Within DFT (r2SCAN), Mg2HgSe3 in Cc is found to have a formation energy per atom of -1.05 eV atom⁻¹.

Within r2SCAN+U, Cu$_{2}$ZnO$_{4}$ in I4$_{1}$/a is found to have a magnetic moment of 0.00 μB/atom.

HfCoGa in P-62m was studied in DFT (r2SCAN), where its G equals 80 GPa and its modulus of elasticity in tension equals 204 GPa.

Within DFT (r2SCAN), CaAl$_{2}$Si$_{6}$O$_{16}$ in P1 is found to have an ε(0) of 5.5.

Within Boltzmann equation in PET-MAD, on a structure that the potential relaxed and DFT didn't, Mg$_{2}$CdZnS$_{4}$ in I$\bar{4}$2m (temperature: 300) is found to have an off-diagonal fraction κ$_{OD}$/κ$_{L}$ at room temperature (phonon Boltzmann transport, MLFF) of 1.00 %, a relative weight of the four-phonon channel in the scattering of phonons that carry heat, from MLIP-based Boltzmann transport at room temperature of 9.0 %, a cutoff MFP giving half of the total lattice thermal conductivity at room temperature by the BTE with a machine-learned force field of 136.8 nm, a 300 K lattice thermal conductivity (LTC) along a from the Peierls–Boltzmann equation using a machine-learned potential of 11.56 W m-1 K-1, a lattice contribution to the thermal conductivity along b at room temperature (Boltzmann transport, ML interatomic potential) of 11.56 W m-1 K-1 and a MLIP-based BTE lattice thermal conductivity along c at room temperature of 8.29 W m-1 K-1.

Within evGW0 from r2SCAN, Ca2Ge3O8 in C2/m is found to have an evGW0 direct band gap of 6.48 eV.

Sr$_{2}$HfO$_{4}$ in P4$_{2}$/ncm was studied in HSE06, with r2SCAN's spin-orbit correction, where its calculated photodiode E$_{g}$ equals 5.41 eV.

KAg2AsO4 in I-42m was studied in DFT (r2SCAN), where its formation energy per atom equals -1.15 eV atom⁻¹.

La$_{5}$AlSi$_{2}$O$_{13}$ in Pm was studied in a fit to the RPA's screening (on r2SCAN's bands), where its inverse screening length μ equals 1.39 Å⁻¹.

RuGa$_{2}$ in Fddd was studied in r2SCAN+rVV10, where its G equals 104 GPa and its modulus of elasticity in tension equals 263 GPa.

Within an independent-particle absorption spectrum with spin-orbit coupling (r2SCAN, with HSE06's shift), Li$_{2}$PbHfF$_{8}$ in I$\bar{4}$ (gap: HSE06, wavelength: 589, thickness: 500) is found to have a calculated blueshift of the optical absorption onset from the electronic band gap, spin–orbit effects included of 0.05 eV, a refractive index at 589 nm including spin-orbit coupling of 1.63 and a Δn (589 nm, with SOC) of 0.013.

HoTi$_{2}$Ga$_{4}$ in I4/mmm was studied in DFT (r2SCAN) (remark: 4f moments left out), where its magnetic moment equals 0.00 μB/atom.

Within DFT (PBEsol), the (110) surface of UMn in Fd-3m is found to have a work function of 3.92 eV.

Within DFT (r2SCAN), Ag$_{2}$HfTe$_{3}$ in C2/m is found to have a K$_{0}$ of 36 GPa.

Within r2SCAN+rVV10, LiSiBO$_{4}$(101) in I$\bar{4}$ (remark: may be polar) is found to have an E$_{surf}$ of 1.42 J m-2.

Within phonons alone in r2SCAN, at 300 K, ScTi$_{2}$N$_{2}$ in Immm is found to have a conduction-electron mean free path at room temperature calculated with r2SCAN plus any correction for spin-orbit interaction of 5.6 nm and a resistivity due to phonon scattering at room temperature, calculated with the r2SCAN functional and any correction for spin-orbit interaction of 26.68 μΩ·cm.

Cu2B2TeS3 in C2 was studied in DFT (r2SCAN), where its crystal density equals 4.90 g/cm^3, its formation energy ΔE$_{cp}$ relative to the most competing phases equals 119 meV/atom and its cohesive energy E$_{c}$ equals 4.15 eV atom⁻¹.

NdGaO$_{3}$ in Pnma was studied in harmonic phonons in HSE06 (as a correction to r2SCAN's), where its average vibrational frequency calculated with the HSE06 hybrid functional equals 329 cm⁻¹, its ZPE (HSE06) equals 61.1 meV/atom, its HSE06 frequency of the lowest cell-doubling zone-boundary mode (imaginary modes shown as negative) equals 70 cm⁻¹, its HSE06 maximum phonon frequency ω$_{max}$ equals 698 cm⁻¹, its HSE06-calculated single-axis √⟨u²⟩ of O at T = 0 K equals 0.0543 Å and its HSE06 mean force constant of O equals 186 N/m.

Y4N3 in R-3m was studied in vdW-DF-cx, where its mean atomic volume equals 17.0 Å³/atom.

Within DFT (r2SCAN), ErNi6Si4 in P-6m2 is found to have a G of 80 GPa and a modulus of elasticity in tension of 211 GPa.

Within DFT (r2SCAN), Zr$_{8}$O$_{2}$N$_{3}$ in R$\bar{3}$m is found to have a G of 59 GPa and a modulus of elasticity in tension of 159 GPa.

Cd$_{5}$Se$_{4}$S in P3m1 was studied in AMSET (on HSE06's bands), where its electron mobility (μ$_{e}$) in the PD equals 348.1 cm²/Vs and its photodiode hole mobility μ$_{h}$ equals 27.8 cm²/Vs.

Within r2SCAN+U+rVV10, Ba$_{2}$TiOF$_{6}$(31$\bar{1}$) in C2/m is found to have an E$_{surf}$ of 0.49 J m-2.

Y$_{2}$Ni$_{2}$Sn(112) in Immm (spin polarisation off) was studied in r2SCAN+rVV10, where its E$_{surf}$ equals 1.34 J m-2.

Dy$_{3}$BiO$_{3}$ in C2/m (element: O, hole: whole) was studied in r2SCAN, with a whole hole, where its first-inflection energy of the oxygen K absorption edge with a full 1s core hole equals 531.7 eV, its full-core-hole first-peak position in O 1s XAS equals 532.3 eV, its O K-edge XANES first-peak cross section (full core hole) equals 1.018 Mb and its energy of the strongest O K-edge peak (full core hole) equals 532.3 eV.

Within DFT (r2SCAN), CuNi$_{2}$O$_{4}$ in Fd$\bar{3}$m is found to have a formation energy per atom of -1.00 eV atom⁻¹.

Within hybrid DFT (HSE06), Zn$_{3}$BeS$_{4}$ in I$\bar{4}$2m (temperature: 300) is found to have a κ$_{L}$ along the highest-κ$_{L}$ direction (BTE, HSE06, 300 K) of 19.65 W m-1 K-1, an average isotopically pure lattice thermal conductivity at room temperature (BTE, HSE06) of 19.80 W m-1 K-1, a relative weight of the four-phonon channel in the scattering of phonons that carry heat, from HSE06-based Boltzmann transport at room temperature of 9.2 %, a mean free path above which phonons carry half of the heat at room temperature (Boltzmann transport, HSE06) of 231.1 nm, a lattice thermal conductivity along the a axis at room temperature from the Boltzmann transport equation with HSE06 of 18.10 W m-1 K-1 and a b-axis lattice thermal conductivity at room temperature (HSE06, phonon BTE) of 18.10 W m-1 K-1.

InGeTe in R$\bar{3}$m was studied in r2SCAN+rVV10, from the elastic constants, where its polycrystalline longitudinal sound velocity equals 3.11 km/s, its shear-wave speed in the polycrystal equals 1.83 km/s and its θ$_{D}$ from the elastic constants C$_{ij}$ equals 188 K.

Within DFT (r2SCAN), LiCa$_{3}$Ni(301) in Pnma (spin polarisation off) is found to have an E$_{surf}$ of 0.41 J m-2.

Within r2SCAN+rVV10, A15 V$_{3}$Co is found to have a mean atomic volume of 12.2 Å³/atom.

Within r2SCAN+U, Li$_{4}$Ni$_{3}$Ti$_{5}$O$_{16}$ in P2/m is found to have a mean atomic volume of 10.3 Å³/atom.

Within DFT (r2SCAN), Mn$_{8}$Rh(001) in I4/mmm is found to have a work function of 3.64 eV.